| Crystal | Space group | System | Theory | Remark | Result |
|---|---|---|---|---|---|
| VO2(R) | - | - | PBEsol+SOC | - | net magnetic moment 0.33 μB per atom |
| Rb2ZrClBr5 | #107 | - | SCAN+rVV10 | - | onset of strong absorption (10 per μm) 3.396 eV; reflectance at 589 nm 12.01 %; refractive index at 589 nm 2.061; extinction coefficient at 589 nm 0.000; refractive index at 193 nm 2.013; extinction coefficient at 193 nm 0.737 |
| Zr2CoAs2 | P63/mmc | - | HSE | without LO-TO splitting | highest zone-center phonon frequency 303 cm⁻¹ |
| CoPtNi2Si4 | #6 | +1% [100] uniaxial strain | PET-OMat-S (machine-learned potential) | - | volume 12.9 Å³ per atom |
| NiAs-type IrSn | - | pressure: 6 GPa | r²SCAN | - | change in volume -3.197 % |
| Au2PdSn4 | #166 | - | GGA-PBEsol | without LO-TO splitting | highest zone-center phonon frequency 180 cm⁻¹ |
| MgLa2FeO6 | #12 | - | GGA-PBEsol | - | net magnetic moment 0.20 μB per atom |
| K2Ti4O9 | #12 | pressure: 4 GPa | HSE | - | mean electron effective mass 2.35 electron masses |
| MoRhCoCu | #216 | - | r²SCAN | not the ground state | bulk modulus 226 GPa |
| CoIr2Si4 | #12 | fixed CoIr2Ge4 cell | r²SCAN | - | calculated band gap 0.00 eV |
| Cu2Sn3GeTe6 | C2/m | - | AM05 | - | density of states within about 0.4 eV of the Fermi level 0.376 states/eV per atom |
| Hf3Sn | #194 | - | vdW-DF-cx | doubtful: it includes the strain energy of another functional's geometry | formation energy -0.27 eV per atom |